Simulation summary

- AgZnPO4 (I-4), -0.8% biaxial strain in the (001) plane: r²SCAN cell parameter a 5.100 Å, c-axis lattice parameter 7.612 Å, mass density 4.500 g/cm3, average nearest-neighbor distance ⟨dNN⟩ 1.718 Å, shortest center-to-vertex distance in the Zn coordination polyhedron 1.943 Å, longest Zn–X distance (X = first-shell neighbor) 1.943 Å
- Hf2NbSe2Te4 (P3m1), +1% strain applied along the [11-20] axis: r2SCAN+D3(BJ) cell parameter a 3.796 Å, c-axis lattice parameter 19.82 Å, mass density 7.464 g/cm3, average nearest-neighbor distance ⟨dNN⟩ 2.779 Å, shortest center-to-vertex distance in the Se coordination polyhedron 2.675 Å, longest Se–X distance (X = first-shell neighbor) 2.685 Å
- cadmium silicon phosphide (I-42d), -1% (001) biaxial strain: r²SCAN cell parameter a 5.636 Å, c-axis lattice parameter 10.60 Å, mass density 3.994 g/cm3, average nearest-neighbor distance ⟨dNN⟩ 2.326 Å, shortest center-to-vertex distance in the Cd coordination polyhedron 2.555 Å, longest Cd–X distance (X = first-shell neighbor) 2.555 Å [experiment: unstrained CdSiP2 (chalcopyrite, I-42d): density = 4 g/cm³; unstrained CdSiP2 (tetragonal, I-42d): a = 5.678, c = 10.423 Å]
- KHClI (Pm): r²SCAN cell parameter a 4.876 Å, lattice constant b 4.657 Å, c-axis lattice parameter 6.657 Å, mass density 2.266 g/cm3, average nearest-neighbor distance ⟨dNN⟩ 2.074 Å, interaxial angle β in the conventional cell 101.1 deg
- Pb7S3Se4 (R3m): PBEsol cell parameter a 4.254 Å, c-axis lattice parameter 72.92 Å, mass density 8.120 g/cm3, average nearest-neighbor distance ⟨dNN⟩ 2.996 Å
- niobium disulfide (R-3m), under 1.5 GPa: r2SCAN+D3(BJ) cell parameter a 3.350 Å, c-axis lattice parameter 17.74 Å, mass density 4.536 g/cm3, average nearest-neighbor distance ⟨dNN⟩ 2.466 Å, shortest center-to-vertex distance in the S coordination polyhedron 2.466 Å, longest S–X distance (X = first-shell neighbor) 2.466 Å [experiment: NbS2 (phase not stated) at ambient pressure: density = 4.4 g/cm³]
- HfZrMoN3 (P-6m2): r²SCAN cell parameter a 3.051 Å, c-axis lattice parameter 16.64 Å, mass density 10.09 g/cm3, average nearest-neighbor distance ⟨dNN⟩ 2.211 Å
- SbSe2 (C2/m): r2SCAN+D3(BJ) cell parameter a 11.28 Å, lattice constant b 4.031 Å, c-axis lattice parameter 7.939 Å, mass density 5.466 g/cm3, average nearest-neighbor distance ⟨dNN⟩ 2.512 Å, interaxial angle β in the conventional cell 109.6 deg